Calculated properties

LaBi(100)/ZrAl$_3$(001) junction by r2SCAN+rVV10 -> work of separation 1.31 J/m^2, shortest interatomic distance across the interface 2.72 Å, work function of LaBi minus that of ZrAl$_3$ -0.53 eV
P21/m TaSe3(10-1) on Fm-3m Rb2TeCl6(111) by r2SCAN+rVV10 (remark: this method failed a lab check: work of separation) -> work of separation 0.19 J/m^2
ThOTe(001)/tetragonal HfO$_2$(001) junction by r2SCAN+rVV10 -> work of separation 0.26 J/m^2, shortest interatomic distance across the interface 3.21 Å, interfacial dipole energy 0.00 eV
P-6m2 ZrTe(10-11) on P63/mmc Ti3Al(0001) by r2SCAN+rVV10 -> work of separation 3.11 J/m^2, shortest interatomic distance across the interface 2.69 Å, work function of ZrTe minus that of Ti$_3$Al -1.14 eV
P6/mmm CoSn(10-10) on Pm-3m SrTiO3(110) by r2SCAN+rVV10 with HSE06 band edges (remark: this method failed a lab check: a barrier's change between two metals on one substrate) -> n-type barrier height 0.17 eV, p-type barrier height 3.17 eV
PbSn0.25Ti0.75O3/K0.5Ag0.5Ta0.5Sb0.5O3 on SrTiO3(001) by a dielectric-dependent hybrid + SOC -> valence band offset (PbSn$_{0.25}$Ti$_{0.75}$O$_3$ relative to K$_{0.5}$Ag$_{0.5}$Ta$_{0.5}$Sb$_{0.5}$O$_3$) 1.016 eV, computed E$_g$(PbSn$_{0.25}$Ti$_{0.75}$O$_3$) 2.545 eV, computed E$_g$(K$_{0.5}$Ag$_{0.5}$Ta$_{0.5}$Sb$_{0.5}$O$_3$) 4.626 eV
Ta$_2$Se in contact with Si(110) by r2SCAN with HSE06 band edges (remark: this method failed its lab check) -> n-type barrier height 0.36 eV, p-type barrier height 0.76 eV
P42/mnm ZnF2(100) on Ia-3 Pr2O3(110) by r2SCAN+rVV10 with HSE06 band edges (remark: 4f levels left out) -> valence band offset (ZnF$_2$ relative to Pr$_2$O$_3$) -1.99 eV, conduction band offset (ZnF$_2$ relative to Pr$_2$O$_3$) -0.88 eV
monolayer SnS in contact with Ir(111) by r2SCAN+rVV10 with HSE06 band edges (remark: the sheet didn't stay whole; this method failed a lab check: a barrier's change between two contacts, against spectra) -> n-type barrier height 0.95 eV, p-type barrier height 1.188 eV
crystalline TaC on top of amorphous HfSiO$_4$, interfacial oxygen 2 nm⁻² by r2SCAN meta-GGA (remark: a learned potential made the glass; this method failed its lab check) -> effective work function 5.038 eV
IrGa on CdZnTe2(001) by r2SCAN with HSE06 band edges (remark: this method failed its lab check) -> n-type barrier height 0.51 eV, p-type barrier height 0.97 eV
Er$_5$Ga$_3$ in contact with α-Ga$_2$O$_3$(0001) by r2SCAN with HSE06 band edges (remark: this method failed its lab check; 4f levels left out) -> n-type barrier height 0.26 eV, p-type barrier height 4.36 eV
MoSeTe/PdSe$_2$ bilayer by HSE06 with r2SCAN's spin-orbit shift -> computed E$_g$(PdSe$_2$) 2.252 eV, computed E$_g$(MoSeTe) 1.592 eV
crystalline TaZrN2 on amorphous HfSiO4 with 7 O/nm² between them by r2SCAN meta-GGA (remark: a learned potential made the glass; this method failed its lab check) -> effective work function 4.620 eV
CaAgAs(10$\bar{1}$0)/GeS(100) heterointerface by r2SCAN+rVV10 with HSE06 band edges -> valence band offset (CaAgAs relative to GeS) 1.14 eV
β-Al$_{1.25}$Ga$_{0.75}$O$_3$–β-Al$_{0.25}$Ga$_{1.75}$O$_3$ heterointerface (substrate: β-Al$_{0.25}$Ga$_{1.75}$O$_3$($\bar{2}$01)) by a dielectric-dependent hybrid + SOC -> conduction band offset (β-Al$_{0.25}$Ga$_{1.75}$O$_3$ relative to β-Al$_{1.25}$Ga$_{0.75}$O$_3$) -0.874 eV, computed E$_g$(β-Al$_{1.25}$Ga$_{0.75}$O$_3$) 6.442 eV, computed E$_g$(β-Al$_{0.25}$Ga$_{1.75}$O$_3$) 5.306 eV